Calculated properties

In2PAs (P3m1), -1.2% biaxial strain in the (0001) plane / SevenNet-0 (machine-learned potential) / strain-induced change in total energy 2.577 meV/atom / direction-averaged in-plane stress σip (positive for tension) -1.259 GPa
stannite Cu2CdSnS4, uniaxially strained by +1.2% along [001] / r²SCAN / strain-induced change in total energy 0.413 meV/atom / σ (uniaxial, tension positive) 0.531 GPa
ZrTe2S6 (#12), -1% biaxial strain parallel to (001) / PET-OMat-S+D3(BJ) (machine-learned potential) / strain-induced change in total energy 0.920 meV/atom / direction-averaged in-plane stress σip (positive for tension) -0.663 GPa
ordered Rb0.5K0.5SbS2 (#5), +1.6% biaxial strain parallel to (001), zero out-of-plane strain / PET-OMat-S+D3(BJ) (machine-learned potential) / strain-induced change in total energy 1.876 meV/atom / direction-averaged in-plane stress σip (positive for tension) 0.593 GPa
KRhSe2 (#160), -1.5% biaxial strain parallel to (0001) / r²SCAN / strain-induced change in total energy 4.423 meV/atom / direction-averaged in-plane stress σip (positive for tension) -2.082 GPa
wurtzite ZnSe, shear strain of +5.4% between the [11-20] and [1-100] directions / WC / strain-induced change in total energy 4.541 meV/atom / shear stress component 1.196 GPa
GaAl2P3 (#119), +1% biaxial strain parallel to (001) / r²SCAN / strain-induced change in total energy 1.703 meV/atom / direction-averaged in-plane stress σip (positive for tension) 1.394 GPa
SnGe2N4 (Imma), +0.5% biaxial strain in the (010) plane / GGA-PBEsol / strain-induced change in total energy 0.823 meV/atom / direction-averaged in-plane stress σip (positive for tension) 2.371 GPa
CaZrPbO5 (#2), uniaxial ε_[100] = +2.4%, ε⊥ = 0 / PET-OMAD-S (machine-learned potential) / strain-induced change in total energy 5.032 meV/atom / σ (uniaxial, tension positive) 4.660 GPa
Rb2Ag2SeTe (P-6m2), -3% biaxial strain in the (10-10) plane / vdW-DF3-opt2 / strain-induced change in total energy 8.991 meV/atom / direction-averaged in-plane stress σip (positive for tension) -1.599 GPa
MgScNO (P4/mmm), +1.2% uniaxial strain along [001] / r²SCAN / strain-induced change in total energy 1.344 meV/atom / σ (uniaxial, tension positive) 3.524 GPa
infinite-layer LaNiO2, -3% biaxial strain parallel to (100) / r²SCAN (remark: doubtful) / strain-induced change in total energy 24.35 meV/atom / direction-averaged in-plane stress σip (positive for tension) -10.60 GPa